Simulation summary

When the (11-20) surface of BaZnSiO4 (space group P63) (ending in half a plane of Ba over O, from the bulk band edges) is calculated with HSE06, the ionization potential is 5.97 eV.

When the random-alloy phase of BaNb0.5Ti0.5O3 (space group Pm-3m, no. 221) is calculated with r2SCAN, the formation energy is -3.27 eV per atom.

We ran r2SCAN with HSE06 band edges on N on the O site (N_O) in ZrCuSiAs-type ZnLaAsO and found that its transition level above valence band (0/-1) is 0.01 eV and its transition level below conduction band (0/-1) is 1.29 eV.

We ran r2SCAN on a (112)-oriented Rh2YB2C surface (space group I4/mmm, no. 139) (B-terminated, with YRh2C beneath) and found that its surface energy is 1.71 J/m².